The reaction C2H5O* → C2H4O + H* at a full inhibitor layer of ethanol (bound by EtOH → C2H5O* + ½ H2; 6.7 per nm²) on bare TiN(100) (1.78 nm² cell) was studied in RPBE//r²SCAN+rVV10 (remark: r2SCAN+rVV10 missed its lab check on layers' densities and losses; a structure isn't fully relaxed; an approximate top, which may be no true saddle; the reference surface relaxed to a lower form; the saddle may be that of another motion), where its energy barrier equals 3.02 eV.
Within HSE06-D3(BJ)//r²SCAN+rVV10, the reaction [C2H5O]* + Hf(NEtMe)4 → NEtMe* + [C2H5O]Hf(NEtMe)3 (Hf(NEtMe)4 = tetrakis(ethylmethylamido)hafnium) at a full inhibitor layer of ethanol (bound by EtOH + OH* → C2H5O* + H2O; 5.9 per nm²) on OH-terminated amorphous HfO2 (6.7 OH nm⁻²) (1.19 nm² of surface per supercell) (remark: not checked against measurements; crowded by its periodic images; from a constrained structure, not a true saddle; one patch of a glass that a learned potential made) is found to have an activation barrier from the adsorbed state of 3.12 eV.
Within HSE06-D3(BJ)//r²SCAN+rVV10, the reaction Mo(MeCp)(CO)2(NO) → Mo(MeCp)(CO)(NO)* + CO (Mo(MeCp)(CO)2(NO) = dicarbonyl(methylcyclopentadienyl)(nitrosyl)molybdenum) on amorphous MoO3 with an OH density of 4.1 nm⁻², as a model of native Mo oxide (1.46 nm² of surface per supercell) (remark: r2SCAN+rVV10 missed its lab check on barriers; from a constrained structure, not a true saddle; one patch of a glass that a learned potential made) is found to have an activation barrier from the adsorbed state of 0.73 eV.
Within optB88-vdW//r²SCAN+rVV10, the reaction Mo(C6H6)(C6H5)* + H2 → Mo(C6H5)(H2)* + C6H6 (with the co-reactant's H-H bond parted) on Cu2O(100) with 5.6 bridging OH per nm² (a model of copper's native oxide), carrying the product of Mo(C6H6)2 → C12H11Mo* + H* (by C-H scission) (1.43 nm² of surface per supercell) (remark: not checked against measurements; a higher saddle may lie on the way; a lower path may exist; an approximate top, which may be no true saddle; an unconfirmed saddle; the precursor's own reaction is doubtful) is found to have an activation barrier from the adsorbed state of 1.34 eV and a transition-state energy relative to the separated reactants of 1.22 eV.
The reaction C10H23Si* + H2 → C10H24Si + H* at a full inhibitor layer of (dimethylamino)dimethyl(octyl)silane (bound by SiMe2(nOct)(NMe2) + H* → SiC10H23* + C2H7N; 2.8 per nm²) on amorphous SiO2 with 4.1 OH per nm² (1.45 nm² cell) was studied in ωB97M-V//r²SCAN+rVV10 (remark: r2SCAN+rVV10 missed its lab check on layers' densities and losses; crowded by its periodic images; one patch of a glass that a learned potential made; the reference surface relaxed to a lower form; the slab has a lower form), where its activation barrier from the adsorbed state equals 2.62 eV and its transition-state energy relative to the separated reactants equals 2.52 eV.
The reaction Ru(tmm)(CO)3 → C7H5O3Ru* + H* (by C-H scission, on the surface's metal atoms; Ru(tmm)(CO)3 = tricarbonyl(trimethylenemethane)ruthenium) on O-precovered W(110) (θ = 0.5 ML, threefold hollows, 2×1 structure) (1.13 nm² of surface per supercell) was studied in RPBE//r²SCAN+rVV10 (remark: r2SCAN+rVV10 missed its lab check on barriers; a bond of the adsorbed molecule is much longer than in the gas; a lower, reacted state exists; a structure isn't fully relaxed; the saddle may be that of another motion), where its activation barrier from the adsorbed state equals 0.36 eV.
The reaction RuCp2 → Ru(C5H5)* + C5H5* (RuCp2 = bis(cyclopentadienyl)ruthenium) on bare NiSi(010), in the setting Pnma, whose b is the shortest axis (1.13 nm² cell) was studied in optB88-vdW//r²SCAN+rVV10 (remark: r2SCAN+rVV10 missed its lab check on barriers; a higher saddle may lie on the way; a structure isn't fully relaxed; crowded by its periodic images; the adsorbed molecule has a nearly broken bond; the path was followed in a higher electronic state; the slab has a lower form), where its activation barrier from the adsorbed state equals 1.40 eV.
Within r²SCAN+rVV10, the reaction Si-H* + Hf(MeCp)2Me(OMe) → Si-Me* + HfH(MeCp)2(OMe) (Hf(MeCp)2Me(OMe) = methoxo(methyl)bis(methylcyclopentadienyl)hafnium) on SiC (4H polytype, (0001) surface, one H bound to each top Si) (0.98 nm² of surface per supercell) (remark: this method missed its lab check on barriers; a lower path may exist; on the hexagonally stacked one of this polytype's two terraces) is found to have an activation barrier from the adsorbed state of 2.54 eV and a transition-state energy relative to the separated reactants of 1.94 eV.
Within rev-vdW-DF2//r²SCAN+rVV10, the reaction MoOCl(μ-O)* + H2 → MoHCl(OH)(μ-O)* on Si(100)-(2×1), with one H on each dimer atom, carrying the product of Si-H* + MoO2Cl2 → Si-MoO2Cl* + HCl (with one of its O inserted into a bond of the surface) (1.18 nm² of surface per supercell) (remark: not checked against measurements; a barrierless path may exist; a spin crossing wasn't calculated; its electronic state is in doubt; the path was followed in a higher electronic state; the precursor's own reaction is doubtful) is found to have an activation barrier from the adsorbed state of 1.18 eV and a highest barrier measured from an on-path minimum of 1.82 eV.
The reaction O-H* + Ru(EtCp)2 → O-Ru(EtCp)* + EtCpH (Ru(EtCp)2 = bis(ethylcyclopentadienyl)ruthenium) at a full inhibitor layer of aniline (bound by aniline + OH* → C6H6N* + H2O; 4.3 per nm²), less one molecule per cell, on OH-terminated amorphous InGaZnO4 (6.9 OH nm⁻²) (1.16 nm² of surface per supercell) was studied in optB88-vdW//r²SCAN+rVV10 (remark: not checked against measurements; a spectator ligand has slipped on or left its metal; crowded by its periodic images; from a constrained structure, not a true saddle; one patch of a glass that a learned potential made; the slab has a lower form), where its activation barrier from the adsorbed state equals 3.29 eV.
Within rev-vdW-DF2//r²SCAN+rVV10, the reaction C4H9S* → C4H8 + SH* at a full inhibitor layer of butanethiol (bound by BuSH + OH* → C4H9S* + H2O; 5.5 per nm²) on hydroxylated wurtzite ZnO(0001), with 5.6 bridging OH per nm² (1.44 nm² cell) (remark: r2SCAN+rVV10 missed its lab check on layers' densities and losses; the polar slab has an unscreened field) is found to have an energy barrier of 2.72 eV, a reaction energy ΔE, products in the adsorbed state of 0.91 eV, an energy of reaction to the separated products of 1.30 eV and a desorption energy of the gaseous by-product of 0.39 eV.
Within rev-vdW-DF2//r²SCAN+rVV10, the reaction Ru(tmm)(CO)3 → Ru(tmm)(CO)2* + CO* (Ru(tmm)(CO)3 = tricarbonyl(trimethylenemethane)ruthenium) on bare Cu(110) (1.08 nm² cell) (remark: r2SCAN+rVV10 missed its lab check on barriers; a higher saddle may lie on the way; the adsorbed molecule has a nearly broken bond) is found to have an activation barrier from the adsorbed state of 0.86 eV.
The reaction MoH2(C5H5)* + H2 → MoH3* + CpH on amorphous Si3N4 with 4.3 NH2 and 4.3 NH per nm², carrying the product of N-H* + MoCp2H2 → N-MoH2(C5H5)* + CpH (1.16 nm² of surface per supercell) was studied in optB88-vdW//r²SCAN+rVV10 (remark: not checked against measurements; a lower path may exist; includes a rearrangement of the surface; its edge-sharing tetrahedra may be unusually reactive; one patch of a glass that a learned potential made; the slab has a lower form), where its activation barrier from the adsorbed state equals 0.59 eV.
Within optB88-vdW//r²SCAN+rVV10, the reaction Mo(PhEt)(PhEt·H)* + H2 → MoH(PhEt)* + PhEt·H2 on amorphous TiO2 with 4.1 OH per nm², carrying the product of O-H* + Mo(PhEt)2 → O-Mo(PhEt)(PhEt·H)* (1.46 nm² cell) (remark: not checked against measurements; a lower path may exist; one patch of a glass that a learned potential made; other bonds change too; the precursor's own reaction is doubtful) is found to have an activation barrier from the adsorbed state of 0.90 eV and a transition-state energy relative to the separated reactants of 0.78 eV.
Within HSE06-D3(BJ)//r²SCAN+rVV10, the reaction O-H* + MoO2Cl2 → O-MoOCl2(OH)* on GaN(0001) slab in which three of every four top gallium atoms carry OH and the fourth carries H2O (1.05 nm² of surface per supercell) (remark: r2SCAN+rVV10 missed its lab check on barriers; includes a rearrangement of the surface; other bonds change too; the polar slab has an unscreened field; the slab has a lower form) is found to have an activation barrier from the adsorbed state of 0.83 eV.
Within ωB97M-V//r²SCAN+rVV10, the reaction O-H* + HfCp(NMe2)3 → O-Hf(NMe2)3* + CpH (HfCp(NMe2)3 = (cyclopentadienyl)tris(dimethylamido)hafnium) on hexagonal-phase La2O3(0001) hydroxylated to 10.0 OH groups/nm² (1.20 nm² of surface per supercell) (remark: r2SCAN+rVV10 missed its lab check on barriers; a lower path may exist; includes a rearrangement of the surface; other bonds change too; the slab has a lower form; the surface has many forms, and lower ones may exist) is found to have an activation barrier from the adsorbed state of 0.69 eV.